Calculated properties

1. NpC6 (P4/mmm): PBEsol (remark: not the ground state) net moment 0.00 μB per atom
2. GeAs4S7 (P-3m1), on the lattice of GeSb4S7: TASK hole mass (harmonic mean over directions) 1.087 m_e
3. Ne (Im-3m), +2% biaxial strain in the (001) plane: GLLB-SC mean electron mass 0.82 electron masses [lab value: unstrained Ne (solid, Fm-3m): electron mass 0.5 m_e (from Wannier series of CH3I impurity, impurity exciton spectra)]
4. TaTe3Se (Ama2): optB88-vdW volume 29.0 Å³ per atom
5. barium fluoride (BaF2) (P6_3/mmc), under 12 GPa: HSE06 computed smallest direct gap 8.038 eV, hole mass (harmonic mean over directions) 1.944 m_e, median energy of the optical transitions 15.68 eV [lab value: BaF2 (fluorite, Fm-3m) at ambient pressure: smallest direct gap 11.0 eV (single crystal, Γ15-Γ1 interband transition, above exciton peak, reflection spectra)]
6. Mg2CrTaN4 (P2/m): PBEsol volume 9.8 Å³ per atom
7. SbGaSe2Te (R3m), under 8 GPa: r2SCAN (remark: doubtful: the average over energy may be far from the value at the Fermi level itself, and can even change the other way) density of states within about 0.2 eV of the Fermi level 0.241 states/eV per atom
8. RhIn (C2/m): TPSS density of states within about 0.2 eV of the Fermi level 0.539 states/eV per atom, mean Fermi velocity 5.116 10⁵ m/s
9. VAu3 (Pm-3m): PBEsol volume 16.6 Å³ per atom
10. MgTiCdGa (Pmmm), -1.5% (010) biaxial strain, out-of-plane dimension fixed: PBEsol reflectance at 589 nm 48.67 %, refractive index at 589 nm 3.212, extinction coefficient at 589 nm 2.700, refractive index at 193 nm 0.653, extinction coefficient at 193 nm 2.516
11. La8O8Te3S (P4/mmm): SG4 mean electron mass 0.56 electron masses
12. Pb2LaNbO6 (C2/m): r2SCAN mean electron mass 0.38 electron masses